Simulation summary

With HSE06, we obtain for Cl_i in alpha-bismuth triselenide a shortest Cl–Se bond length, q = +1 of 2.66 Å.